| formula | space group | system | theory | remark | result | lab value |
|---|---|---|---|---|---|---|
| Cu2BiMnSe4 | I-42m | - | PBEsol | - | formation energy -0.19 eV/atom | - |
| trigonal MgIn2SnO6 | P-3m1, trigonal | - | TASK | - | hole mass (harmonic mean over directions) 1.475 m_e; median energy of the optical transitions 9.614 eV | - |
| BeCaO2 | I-42d | +1.5% biaxial strain in the (001) plane | PET-OMat-S (machine-learned potential) | - | energy relative to the unstrained cell 3.396 meV/atom; mean in-plane stress, positive in tension 3.618 GPa | - |
| rhombohedral CsNbCl6 | R-3m, rhombohedral | - | r2SCAN | - | formation energy -1.75 eV/atom | - |
| tetragonal In3Ga2As3Sb2 | I-4m2, tetragonal | -0.8% [100] uniaxial strain | WC | - | theoretical band gap 0.00 eV | - |
| monoclinic In3TiCu2O6 | C2/m, monoclinic | - | PBEsol+DMFT | - | largest lasting moment of a d shell in the paramagnet 0.721 μB; largest instantaneous moment of a d shell 1.515 μB; mass enhancement of the quasiparticles 1.966 | - |
| rhombohedral ScAlO3 | R-3, rhombohedral | - | MACE-MPA-0 (machine-learned potential) | - | elastic constant C44 83.43 GPa; Poisson's ratio (Hill average) 0.244; longitudinal speed of sound in a polycrystal 8.414 km/s; transverse speed of sound in a polycrystal 4.898 km/s; elastic Debye temperature 752.9 K | ScAlO3 (perovskite, Pnma): longitudinal speed of sound = 10.08 km/s (isotropic aggregate), transverse speed of sound = 5.72 km/s (isotropic aggregate value) |
| rhombohedral HoKSe2 | R-3m, rhombohedral | - | PBEsol | - | largest spin moment on one atom 3.789 μB | - |
| AgCu | P21/m | +0.75% uniaxial strain along [001] | PBEsol | - | volume 14.1 Å³/atom | - |
| monoclinic Ti2NbAl9 | C2/m, monoclinic | +2% (001) biaxial strain | PET-MAD-S 1.6 (machine-learned potential) | - | energy relative to the unstrained cell 8.401 meV/atom; mean in-plane stress, positive in tension 4.161 GPa | - |
| γ-CsPbI3 | - | - | HSE06 | - | theoretical smallest direct gap 3.289 eV | - |
| Ti17O47 | P2/m | - | HSE06 | - | magnetic moment 0.41 μB/atom | - |
| tetragonal V7Pd9 | I4/mmm, tetragonal | - | HSE06 | - | theoretical band gap 0.00 eV | - |
| monoclinic In5Te6 | C2/m, monoclinic | - | r2SCAN+rVV10+SOC | - | density of states within about 0.4 eV of the Fermi level 0.290 states/eV per atom | - |
| InSbSTe2 | Imm2 | - | SevenNet-l3i5 (machine-learned potential) | - | formation energy -0.14 eV/atom | - |
| hexagonal YTa7O19 | P-6c2, hexagonal | +1.5% (0001) biaxial strain | r2SCAN | - | strain normal to the (0001) plane -0.835 % | - |
| trigonal VCrN | P-31m, trigonal | - | HSE06 | - | formation energy -0.33 eV/atom | - |
| Co2Sn3Pb | Fmm2 | - | PBEsol | without LO-TO splitting | highest zone-center phonon 212 cm-1 | - |
| orthorhombic CrNi3 | Pmmm, orthorhombic | +1% (001) biaxial strain | PBEsol | - | magnetic moment 0.00 μB/atom | - |
| trigonal Zr2SnS6 | P-3m1, trigonal | -3.6% biaxial (0001) strain at constant perpendicular cell length | rev-vdW-DF2 | - | theoretical band gap 0.47 eV | - |
| Cd6SSeTe4 | P3m1 | - | Stillinger-Weber (force field) | - | bulk modulus 47 GPa | - |
| tetragonal CdMnGe | P4/nmm, tetragonal | - | PBEsol | - | density of states within about 0.4 eV of the Fermi level 0.497 states/eV per atom; highest zone-centre vibration of the computed cell 282.0 cm⁻¹; largest spin moment on one atom 2.052 μB | - |
| triclinic CuInSeS | P1, triclinic | P1-ordered, unlike-pair fraction 58% | PET-OMat-S (machine-learned potential) | - | volume 23.5 Å³/atom | - |
| rhombohedral Ag2MoBr6 | R-3, rhombohedral | +1% [11-20] uniaxial strain | HSEsol | - | magnetic moment 0.22 μB/atom | - |
| monoclinic AuNi3Sn3 | Cm, monoclinic | - | PBEsol | - | volume 16.9 Å³/atom | - |
| trigonal Cu2TiF6 | P-31m, trigonal | - | DD-PBE0 | - | theoretical band gap 1.60 eV | - |
| rhombohedral Mn2CrGeS6 | R3, rhombohedral | +3% [0001] uniaxial strain | MACE-MPA-0 (machine-learned potential) | - | energy relative to the unstrained cell 3.428 meV/atom; uniaxial stress, positive in tension 2.084 GPa | - |
| perovskite YGaO3 | Pnma, orthorhombic | - | TPSS | doubtful: it includes the strain energy of another functional's geometry | formation energy -2.82 eV/atom | - |
| tetragonal CaLaFe4Si4 | P4/mmm, tetragonal | using the CaLaFe4Ge4 cell parameters | HSE06 | - | density of states within about 0.2 eV of the Fermi level 0.311 states/eV per atom | - |
| monoclinic Al3B3N5P | Cm, monoclinic | - | PET-MAD-S 1.6 (machine-learned potential) | doubtful: it includes the strain energy of another functional's geometry | formation energy -0.75 eV/atom | - |
| monoclinic AuCl3 | P21/c, monoclinic | under 8 GPa pressure | HSE06+D3 | - | theoretical band gap 2.24 eV | - |
| rhombohedral Mg3V2O8 | R-3m, rhombohedral | - | HSE06 | - | lattice constant a 5.571 Å; lattice constant c 16.15 Å; density 3.476 g/cm³; mean distance to the nearest neighbour 1.765 Å | Mg3V2O8 (orthorhombic, Cmce): density = 3.473 g/cm³ (calculated from unit cell, X-ray) |